DFT results

| Formula | Case | Functional | Remark | Result |
|---|---|---|---|---|
| corundum (alumina) | C-Y pair (CAl–YAl), charge +2, spin 1/2, about C1 symmetry, nucleus: O with 2 Al at 1.76 to 1.81 Å and 1 Y at 2.02 Å, 2.39 Å from the atom with the most spin | r2SCAN on HSE06 geometries | in a test radical the isotropic part was over 25% off the all-electron value | isotropic hyperfine parameter a for ¹⁷O -22.9 MHz; ¹⁷O anisotropic HFCC A_aniso (A∥ = A_iso + 2A_aniso) -19.2 MHz |
| m-hafnium oxide | Ca-Cu pair (Ca_Hf–Cu_i), charge +2, spin 1/2, about C1 symmetry, nucleus: O with 3 Hf at 2.02 to 2.11 Å, 4.91 Å from the atom with the most spin | hybrid DFT (HSE06) | - | isotropic hyperfine parameter a for ¹⁷O -3.01 MHz; ¹⁷O anisotropic HFCC A_aniso (A∥ = A_iso + 2A_aniso) -3.51 MHz; ¹⁷O NQCC 0.57 MHz; η 0.71; integrated spin magnetization in the atom's Voronoi volume 0.019 electrons; s-projected spin magnetization within the atom's PAW sphere 0.001 electrons |
| monoclinic zirconia | N-Nb pair (NO–NbZr), charge +1, spin 1/2, on the O site with 3 Zr at a mean 2.09 Å, about C1 symmetry, nucleus: O with 3 Zr at 2.03 to 2.18 Å, 2.81 Å from the atom with the most spin | r2SCAN on HSE06 geometries | this charge is never the stable one; in a test radical the isotropic part was over 25% off the all-electron value | isotropic hyperfine parameter a for ¹⁷O -10.7 MHz; ¹⁷O anisotropic HFCC A_aniso (A∥ = A_iso + 2A_aniso) -5.57 MHz |